First-principles data

PBEsol gives the solute Cu on the (111) surface of Co (Fm-3m) (unreconstructed, with the B step (close-packed, with a triangular microfacet), on the vicinal (332) surface with terraces 11.3 Å wide, one Cu per 7.3 Å of step) (remark: the same calculation in r2SCAN+rVV10 missed its lab check) an energy gain on moving from the preferred terrace site to the preferred step site (positive if more stable at the step) of 0.24 eV, a change in step energy per unit length on moving Cu from the terrace to the step of -33 meV/Å, a log₁₀(θ_step/θ_terrace) for the most favorable step and terrace sites in the dilute Boltzmann limit at 25 °C of 4.1, a log₁₀(θ_step/θ_terrace) for the most favorable step and terrace sites in the dilute Boltzmann limit at 200 °C of 2.6 and a log₁₀(θ_step/θ_terrace) for the most favorable step and terrace sites in the dilute Boltzmann limit at 400 °C of 1.8.
r2SCAN gives O_i near the SiO2/Si3N4 interface (host a-Si3N4, depth from interface 2: 1.5 Å, bonded neighbors: 3 Si at q = +2, 2 Si at q = -2) (remark: one site in one model; shallow levels aren't counted; the defect moves or rebonds away from this site; its depth differs with its charge) an energetically favored charge state with the Fermi level at the top of the valence band of amorphous Si3N4 of 0.00 e and an equilibrium charge state at E_F = E_C in a-Si3N4 of -2 e.
rev-vdW-DF2 gives Al(CH3)2 on Al/Sc-terminated Al3Sc(111) with 4.3 preadsorbed N(CH3)2 per nm² (periodic surface cell of 1.16 square nanometres) a shortest adsorbate-surface Al-Al bond length of 2.80 Å, a minimum adsorbate–surface Al–Sc distance of 3.01 Å, a minimum adsorbate–surface C–Sc distance of 2.69 Å, a minimum adsorbate–surface H–Sc distance of 2.25 Å, a max. Al-C bond length (adsorbate) of 2.01 Å and a max. C-H bond length (adsorbate) of 1.11 Å.
HSE06 predicts that a nitrogen interstitial defect (N_i) in orthorhombic germanium selenide (remark: a lower state may be missing; this method missed its lab check) has a (1+/1-) charge transition level above the VBM of 0.22 eV.
PBEsol predicts that the band of the Hf-Cl stretch of Cl bonded to Hf (the lower in wavenumber of 2 such; one mode per cell) at the reacting site after the step N-H* + HfCl4 → N-HfCl3* + HCl on β-Si3N4(10-10) with 4.5 NH2 and 4.5 NH per nm² (1.3 nm² cell) (remark: the product may have lower forms) has an average interatomic distance in the bonds that stretch of 2.433 Å.
r2SCAN gives interstitial Pd in ceria (CeO2) (Fm-3m) (remark: this charge state isn't settled) a Bader charge of the Pd atom in charge state +6 of 1.35 e.
r²SCAN+rVV10 predicts that a C atom (bonded to 2 C and F, and to Zr of the surface) of intact adsorbed hexafluorobutadiene on hydroxylated monoclinic ZrO2(-111) surface (4.5 bridging OH/nm²) (θ = 0.75 nm⁻²) has a d_min(C–C) of 1.44 Å, a length of the longest carbon–carbon bond of 1.51 Å, a bond distance R(C–F) of 1.46 Å, a bond length between adsorbate C and surface Zr of 2.42 Å and a height h above the top non-H atom of the adsorbate-free slab of 0.8 Å.
HSE06 on r²SCAN geometries gives a Ga atom (bonded to 5 O; 2.47 Å from the defect) at interstitial H (charge +1; as a hydroxyl; nearest metals Ga at 2.5 Å, Zn at 2.6 Å, Zn at 2.7 Å, Ga at 2.8 Å and Zn at 3.0 Å) in amorphous Ga-Zn oxide (Ga:Zn = 1:2) (remark: such values missed their lab check; a learned potential made the glass; includes a lasting rearrangement of the glass; the sign means little, as η is near 1) a ⁷¹Ga quadrupolar coupling constant C_Q of 10.9 MHz.
HSE06 predicts that the hafnium–oxygen complex (Hf_Si–O_i) in quartz (silica) (No. 154) (+2 charge state, S = 1, near-C1 symmetry) (remark: such values missed their lab check; not corrected for spin contamination) has a spin-spin dipolar zero-field splitting parameter D of 59481 MHz and an absolute value of the rhombic ZFS parameter E (spin-spin part) of 245 MHz.
rev-vdW-DF2 with HSE06 band edges predicts that a tantalum-for-silicon substitution (Ta_Si) in zircon-type hafnium silicate (each chemical potential set to the energy per atom of the pure element) (remark: not converged with the cell's size; not checked against measurements) has a midgap formation energy of 2.29 eV and a thermodynamically stable charge state at E_F = E_VBM + E_g/2 of 1 e.
r²SCAN+rVV10 on rev-vdW-DF2 geometries gives an ordered monolayer of the thiol C7H8S (R-SH → RS* + H*, R = benzyl, H* on a surface anion) on bare AlN(10-10) (3.24 molecules per nm², 1 per cell) (remark: not checked against measurements) an energy change per molecule on reaction of the gas with the uncoated surface (negative if energy is released) of -3.58 eV.
r²SCAN+rVV10 gives perovskite SrZrO3 with 1 Mg for Zr and 1 O vacancy in 8 formula units (lowest arrangement found, stress-free, space group P1, pseudocubic axes a ≤ b ≤ c) (remark: not checked against measurements; includes local shifts around the defects) an average polar shift of Zr in the a direction of 0.038 Å, an average polar displacement of Zr along b of 0.014 Å, an average polar displacement of Zr along c of 0.006 Å and a point-charge polarization with formal ionic charges of 4.5 μC/cm2.
ωB97M-V//r²SCAN+rVV10 gives the reaction Zr(OCH3)* + F* + Si(CH3)3(OCH3)(g) → Zr(OCH3)2* + SiF(CH3)3(g) at the added Zr atom (originally bonded to 6 F) on β-ZrF4(100) bearing one additional ZrF4 unit (in-plane supercell area: 1.54 nm2) (remark: not checked against measurements; a state may be metastable) a ligand-uptake reaction energy of -0.41 eV.
r²SCAN molecular dynamics predicts that one impact of a neutral 25 eV Ar atom on initially clean Si(100)-p(2×2) buckled-dimer surface with F at a coverage of 8.5 × 10¹⁴ cm⁻² (incidence along the surface normal, impact parameter 0.78 Å with respect to F at height 1.4 Å and 0.24 Å with respect to Si at depth 0.1 Å, surface temperature 0 K, depth counted downward from the top host atom) (remark: one trajectory, not a mean) has a distance from the impinging particle to its closest neighbor after 1.2 fs of simulation time of 3.23 Å, a distance from the impinging particle to its closest neighbor after 7.1 fs of simulation time of 2.61 Å, a distance from the impinging particle to its closest neighbor after 13 fs of simulation time of 2.02 Å, a distance from the impinging particle to its closest neighbor after 20.4 fs of simulation time of 1.62 Å, a distance from the impinging particle to its closest neighbor after 29.6 fs of simulation time of 2.23 Å and a distance from the impinging particle to its closest neighbor after 41.1 fs of simulation time of 2.15 Å.
r²SCAN+rVV10 predicts that R3m γ-InSe with 2% Cl_Se (Cl concentration 3.4×10²⁰ cm⁻³) (bulk layered crystal, periodic array of neutral dopants, site beside 3 In (in its layer's upper half, along z), at the undoped r2SCAN+rVV10 lattice, site symmetry 3m) (remark: not checked against measurements) has a ⟨d_NN⟩ around Cl of 2.716 Å, a displacement of the Cl atom from its ideal lattice site of 0.23 Å and an average bond length of the replaced host atom before doping of 2.645 Å.
PBE0-D3(BJ)/SMD//B3LYP-D4 gives the aqueous cleavage of the Si-Si bond of SiH2(NH2)-SiH3 (a cluster model of silicon-rich nitride) by F⁻ (3 further explicit waters, etchant at 1 mol/L, associative path) (remark: this method missed its lab check) a relative free energy ΔG of the adduct INT3 at 25 °C with the separated reactants as reference of 28.0 kJ mol⁻¹, a Gibbs energy of the fourth transition state relative to the separated reactants (Si-Si breaks, 25 °C) of 50.9 kJ/mol, a ΔG(INT4) vs. separated reactants, bond cleaved and new group bound to the center, 25 °C of 10.0 kJ mol⁻¹, a ΔG (separated reactants → TS5, H transfer, T = 25 °C) of 16.8 kJ mol⁻¹ and a ΔG of the product complex vs. separated reactants (25 °C) of -58.5 kJ mol⁻¹.
LAK with a full core hole on r²SCAN geometries gives an O atom (neighbours Zn at 1.93 Å (which has 4 O), Zn at 1.96 Å (4 O), Zn at 2.00 Å (4 O), In at 2.29 Å (5 O); 2.48 Å from the defect) at an O vacancy (charge +2; the missing O was bonded to 1 In, 1 Ga and 2 Zn; nearest metals Zn at 2.1 Å, Zn at 2.1 Å, In at 2.4 Å, Ga at 2.6 Å and In at 3.0 Å) in non-crystalline In–Ga–Zn oxide with [In]:[Ga]:[Zn] = 2:1:3 (broadening width 1 eV, energies corrected to reproduce the experimental peak in ZnO) (remark: not checked against measurements; a learned potential made the glass) an oxygen K-edge photoabsorption cross section at peak 1 of 2 of 1.12 Mb and an O K-edge XANES peak height (absolute cross section, 2nd of 2 peaks) of 0.55 Mb.
HSE06 predicts that an iridium-for-strontium substitution (Ir_Sr) in cubic strontium titanate (each chemical potential set to the energy per atom of the pure element) (remark: a hybrid suits this metal reservoir poorly; not checked against measurements) has a formation energy (charge -1, Fermi level at VBM) of 10.65 eV.
PBEsol on HSE06 geometries gives Al on Hf's site next to Y on Zr's site in HfZrO4 (Pc) (polar orthorhombic phase, Hf and Zr in alternate (001) planes, charge -1, spin 1/2, about C1 symmetry, nucleus: Zr with 7 O at 2.00 to 2.31 Å, 3.2 Å from the atom with the most spin) (remark: this charge is never the stable one; the isotropic part lacks core polarization) an anisotropic component (A∥ − A_iso)/2 of the ⁹¹Zr hyperfine tensor of -0.21 MHz.
HSE06 on r²SCAN geometries predicts that a Ga atom (bonded to 4 O; to 5 O without the defect; 2.20 Å from the defect) at an O vacancy holding one H (charge -1; as H on metal; the missing O was bonded to 3 Ga; nearest metals Ga at 2.0 Å, Ga at 2.2 Å, Ga at 2.2 Å, Ga at 3.4 Å and In at 3.5 Å) in amorphous In-Ga mixed oxide with a molar In-to-Ga ratio of 1:5 (remark: such values missed their lab check; a learned potential made the glass; it may ionize in a larger cell; metals trap two of the electrons, and in HSE06 such forms are almost never as stable as charge +1; the sign means little, as η is near 1) has a ⁷¹Ga quadrupolar coupling constant C_Q of 22.7 MHz.
r²SCAN ΔSCF on r²SCAN+rVV10 geometries gives a C atom (bonded to 3 H and N; one of 8 alike) of intact adsorbed Ti(NMe2)4 on uncovered (111) face of iridium (θ = 0.98 nm⁻²) (remark: not checked against measurements) a core-level C 1s binding-energy shift (relative to C bonded to 3 H and N in gaseous Ti(NMe2)4, a mean over 8 such atoms, after adding the adsorbate-free surface's work function) of -0.04 eV, an initial-state part of the C 1s shift (relative to C bonded to 3 H and N in gaseous Ti(NMe2)4, a mean over 8 such atoms, after adding the adsorbate-free surface's work function) of 2.19 eV and a final-state (screening) part of the C 1s shift (relative to C bonded to 3 H and N in gaseous Ti(NMe2)4, a mean over 8 such atoms, after adding the adsorbate-free surface's work function) of -2.23 eV.
r2SCAN gives oxygen interstitial near the heterointerface of an amorphous Al2O3 film on amorphous In3GaZn2O8 (3.6 Å into the amorphous Al2O3 from interface 1, bonded to 1 Al + 1 In + 1 O at charge +1, bonded to 3 Al at charge -2) (remark: one site in one model; not converged with the cell's size; the same calculation in HSE06 missed its lab check) an effective correlation energy U (negative for negative-U behavior), charge state -1 of 0.16 eV.
r2SCAN predicts that a Zn atom (bonded to 4 O; 3.69 Å from the defect) at an O vacancy (charge 0; the missing O was bonded to 1 In and 2 Zn; nearest metals In at 1.2 Å, Zn at 1.8 Å, Zn at 1.8 Å, In at 3.4 Å and Zn at 3.5 Å) in amorphous In-Zn mixed oxide with a molar In-to-Zn ratio of 1:1 (remark: such values missed their lab check; a learned potential made the glass) has a C_Q(⁶⁷Zn) of 17.2 MHz and an electric field gradient asymmetry parameter of 0.81.
HSE06 on r²SCAN geometries predicts that an In atom (bonded to 6 O; 4.00 Å from the defect) at interstitial H (charge -1; as a hydroxyl; nearest metals Zn at 2.6 Å, Ga at 2.7 Å, In at 2.7 Å, In at 2.7 Å and Zn at 3.1 Å) in non-crystalline In–Ga–Zn oxide with [In]:[Ga]:[Zn] = 2:1:1 (remark: such values missed their lab check, which had only other elements; a learned potential made the glass; it may ionize in a larger cell; metals trap two of the electrons, and in HSE06 such forms are almost never as stable as charge +1) has a QCC C_Q for In-115 of -102 MHz.
one-shot HSE06 on r²SCAN+rVV10 orbitals and geometries predicts that a free-standing (001) film of 6 cation layers cut from antipolar orthorhombic (Pbca) Hf0.5Zr0.5O2 (indexed on a 10.0 × 5.2 × 5.1 Å cell, Hf and Zr in alternate planes, bare, doped with 1 Sr for Hf and 1 O vacancy per 53 Å² cell, dopants in the outermost cation layer) (remark: not checked against measurements; the k-mesh can miss a band edge) has an ionization energy (IE) on the side nearer the dopant atoms of 7.10 eV, an ionisation energy of the far face of 7.79 eV, an EA (surface nearest the dopants) of 2.01 eV, a depth of the conduction band minimum below the vacuum level of the far face of 2.71 eV and a calculated energy gap (counting any surface states) of 5.08 eV.
B3LYP-D4/C-PCM predicts that the OH⁻-driven Si-O bond-breaking step of Si(CH3)2-O within the low-k organosilicate model ring Si(CH3)2O(SiH2O), in water (with 3 extra water molecules treated explicitly, 1 mol L⁻¹ etchant, direct pathway involving no adduct) (remark: this method missed its lab check) has a G(top) − G(bottom) at 25 °C for the two points that set the ωB97M-V barrier of 36.7 kJ mol⁻¹.
HSE06 gives selenium on a lattice site (Se_Ge) in diamond-cubic germanium (lowest-energy configuration for each charge state) a formation energy change ΔE_form at the VBM for defect charge +1 and a -1.5% hydrostatic change in cell volume of 72 meV, a formation energy change ΔE_form at the VBM for defect charge +1 and a +1.5% hydrostatic change in cell volume of -72 meV, a ΔE_form (-2% biaxial strain, (001) plane, q = +1, E_F at VBM) of 203 meV, a ΔE_form (+2% biaxial strain, (001) plane, q = +1, E_F at VBM) of 31 meV, a ΔE^f (q = +1, E_F = E_v, σ ∥ [110], ε = -1%) of 92 meV and a ΔE^f (q = +1, E_F = E_v, σ ∥ [110], ε = +1%) of 5 meV.
r²SCAN on r²SCAN+rVV10 geometries gives an N atom (in C6H18N3Si; bonded to 2 C and Si) of reacted SiH(NMe2)3 (split into C6H18N3Si (on Pd) and H (on Pd)) on uncovered (111) face of palladium (θ = 0.95 nm⁻²) (remark: other products may be lower) a Bader effective charge of nitrogen in the ground state of -1.54 e, a N Bader charge (core-hole state, incl. hole charge) of -1.32 e and a Bader electrons gained by the adsorbate upon core-hole creation (overestimates the charge transfer) of 0.68.
PBEsol on HSE06 geometries predicts that N on O's site next to interstitial Li in monoclinic HfO2 (P21/c) (charge -1, spin 1/2, on the O site with 4 Hf at a mean 2.20 Å, about C1 symmetry, nucleus: Hf with 7 O at 2.04 to 2.26 Å, 5.76 Å from the atom with the most spin) (remark: this charge is never the stable one) has a Voronoi spin population of the atom of 0.019 electrons.
G0W0 from r²SCAN + r²SCAN+rVV10 relaxation energies gives a tantalum-for-aluminum substitution (Ta_Al) in ordered AlSb0.75As0.25 (No. 215) (ordered alloy) (remark: spin-orbit coupling matters here, and is left out; less sure for a partly filled d or f shell; a charge may not be stable; not converged with the cell's size; not checked against measurements) a (2+/1+) charge transition level above the VBM of 0.31 eV.
r2SCAN predicts that P at the coincidence interface of Rh(111) with TiN(001) (most stable site, one solute atom per 1.00 nm², matched at 16:11 surface cells, rotated by 4.3°, TiN strained by 2.4% and -0.8%) (remark: an idealized interface, with no sites tried inside the TiN) has a d_min(P-Rh) at the P solute of 2.32 Å, a d_min(P-Ti) at the P solute of 2.83 Å, a net atomic charge of the P solute (Bader) of -0.12 e and a volume of the Voronoi polyhedron around the P solute of 12.7 Å^3.
HSE06 on r²SCAN geometries predicts that an O atom (bonded to 2 In and 2 Zn; 2.97 Å from the defect) at an O vacancy holding two H (charge 0; as two H on metals; the missing O was bonded to 4 Zn; nearest metals Zn at 1.7 Å, Zn at 2.0 Å, Zn at 2.1 Å, Zn at 2.6 Å and In at 3.1 Å) in amorphous In-Zn mixed oxide with a molar In-to-Zn ratio of 1:5 (remark: such values missed their lab check; a learned potential made the glass) has a nuclear quadrupole coupling constant C_Q of ¹⁷O of 2.74 MHz.